{"compound": "TiZrSi", "space_group": "P6̄2m, #189", "method": "PBEsol+DMFT", "largest long-lived d-shell local moment in the paramagnetic state [Bohr magnetons]": 0.133, "maximum short-time (τ = 0) d-shell moment [Bohr magnetons]": 1.631, "quasiparticle mass renormalisation": 1.106}